DFT results

RhCu3Al3 (R3m); AM05; mean density of states in a window of roughly ±0.2 eV centred on EF 0.401 states/eV per atom
Cu3AuS2 (R32), +4.5% uniaxial deformation along [0001], cell otherwise fixed; DFT-PBEsol; hole effective mass (harmonic mean over directions) 1.574 m₀; E(ε) − E(0) 7.360 meV/atom; axial stress under uniaxial loading (tensile positive) 2.716 GPa
Mg2MnWO6 (P21/c), FM state; N12-SX; magnetic moment 0.5 μB/atom
Ta4WTe10 (R3m); PET-OMAD-S (machine-learned potential) (remark: doubtful: it includes the strain energy of another functional's geometry); formation energy per atom -0.3 eV atom⁻¹
ordered ScSi1.5Ge0.5 (Pm); DFT-r2SCAN; formation energy per atom -0.5 eV atom⁻¹
LiAg2TlSe2 (P-3m1); DFT-HSE06; calculated lowest direct bandgap 0.837 eV; hole effective mass (harmonic mean over directions) 0.360 m₀
Rb2PbHfSe4 (P2/m), at the lattice parameters of K2PbHfSe4; PET-OMat-S (machine-learned potential); polycrystalline shear modulus in the Voigt-Reuss-Hill approximation 23.96 GPa; isotropic Young's modulus in the Voigt–Reuss–Hill (VRH) scheme 60.50 GPa; VRH Poisson's ratio 0.263; speed of sound (longitudinal, polycrystalline) 3.486 km/s; speed of sound (shear waves, polycrystal) 1.978 km/s; elastic-constant Debye temperature TD 211.7 K
BaPd2Sb2 (I4/mmm), +2.4% [100] uniaxial strain; DFT-PBEsol; volume per atom 24 Å³ per atom
Ta3Ni4 (I4/mmm), +0.8% biaxial strain in the (110) plane; DFT-r2SCAN; calculated energy gap 0.0 eV
BaFe2P4O14 (C2/c); DFT-HSE06 (remark: not the ground state); largest local magnetic moment (spin contribution) 4.261 μB
La2AgPb (Fm-3m); PET-OMAD-S (machine-learned potential); softest optical mode frequency at q = 0 (negative if unstable) 56.15 cm-1
Lu2SnO (P4/nmm); DFT-PBEsol; volume per atom 20 Å³ per atom
HfTi2PdNi3P4 (Pm), (001) in-plane biaxial strain of -1%; PET-MAD-S 1.6 (machine-learned potential); E(ε) − E(0) 2.511 meV/atom; average in-plane stress (tensile positive) -2.885 GPa
double perovskite Ba2LuRuO6; PBEsol+DMFT; maximum dynamically screened moment of a d shell in the paramagnetic state 2.348 μB; largest instantaneous d-shell magnetic moment 2.664 μB
Sn3Ti3CoSeS (P-6); HISS+SOC; volume per atom 18 Å³ per atom
TiMo2 (Fd-3m), at the lattice parameters of ZrMo2; DFT-r2SCAN; calculated energy gap 0.0 eV
MgNi2B2 (I4/mmm); DFT-r2SCAN; bulk modulus B0 195 GPa
Fr2ZnCdAs2 (P-6m2), +1% biaxial strain in the (0001) plane; DFT-r2SCAN; out-of-plane strain ε⊥ for the (0001) orientation -0.312 %
Ir2RhCu21 (P2/m); HSE12; mean density of states in a window of roughly ±0.4 eV centred on EF 0.294 states/eV per atom
Ti2Pd2GaSb (Ama2), at 5 GPa; DFT-HSE06; calculated energy gap 0.9 eV
ordered WSe1.25S0.75 (Cm); DFT-PBEsol (remark: doubtful: it includes the strain energy of another functional's geometry); formation energy per atom -0.7 eV atom⁻¹
Zn2GeTe4 (I-42m); DFT-HSE06; calculated energy gap 1.2 eV
TiNb2Pt4Al (R-3m); DFT-PBEsol (remark: without LO-TO splitting); maximum zone-center phonon frequency (no LO-TO splitting) 438 cm-1
C12H12Br2Cl2AuN2 (P-1), +2.4% uniaxial strain along [100]; HSE06+D3(BJ); calculated energy gap 0.0 eV